r²SCAN+rVV10 with HSE06 band edges predicts that P4/nmm ThOTe(001) on R-3m RbErS2(0001) (remark: 4f levels left out) has a valence band step from the substrate to the film of -0.507 eV and a conduction band step from the substrate to the film of -3.13 eV.
r²SCAN+rVV10 with HSE06 band edges gives Pt(111) deposited on TiO2-terminated BaTiO₃(001) an n-type Schottky barrier height of 0.621 eV.
r²SCAN+rVV10 with HSE06 band edges gives a GaGeTe/In2Se3-oct heterobilayer (remark: unreliable, as it has next to no gap; this method failed a lab check: barrier for holes) a valence band step from the top layer to the bottom layer of -1.01 eV.
r²SCAN+rVV10 gives a WSTe/WSSe heterobilayer an Eb of 18.3 meV Å⁻², an interlayer distance d of 3.80 Å and an interfacial dipole step ΔV of -0.0560 eV.